Calculated properties

- gas-phase formation of SnH(CH₃)₃ and BH₂CH₃ from Sn(CH₃)₄ and BH₃ via ligand exchange: ωB97X-D3(BJ) ΔS‡(298 K, 1 bar) relative to separated reactants on the singlet surface -132.9 J/(mol K), change in zero-point energy on going from the free reactants to the singlet transition state 12.9 kJ mol⁻¹
- pristine Ta(110), surface Ta atom (bonded to 10 Ta, and to 2 Cl and Si of the adsorbate; 0.2 Å above the adsorbate-free surface's top heavy atom; one of 3 alike) beside reacted Si2Cl6 (split into ClSi (on Ta), 5 × Cl (on Ta) and Si (on Ta)), θ = 0.81 nm⁻²: r²SCAN on r²SCAN+rVV10 geometries (remark: other products may be lower) Bader effective charge of tantalum in the ground state 0.48 e, final-state Bader charge of Ta, including the core-hole charge -0.23 e
- H₃PO₄-assisted aqueous hydrolysis of the Si-O bond in SiF₂-O of the strained-SiO₂ ring model SiF₂O(SiH₂O), 1 M etchant, 3 more waters treated explicitly, associative channel: ωB97M-V/C-PCM//B3LYP-D4 (remark: this method missed its lab check; no saddle was found, so a constrained structure stands in for it; in ωB97M-V/SMD it lies below a neighboring minimum, so is no barrier from that side) Gibbs free energy of the first transition state (Si-O bond formation) relative to the separated reactants at 25 °C 25.0 kJ mol⁻¹
- gas-phase formation of TaClI₄ and TiCl₃I from TaI₅ and TiCl₄ via ligand exchange: PBE0-D3(BJ)//ωB97X-D3(BJ) (remark: not checked against measurements) 298 K reaction enthalpy -4.2 kJ mol⁻¹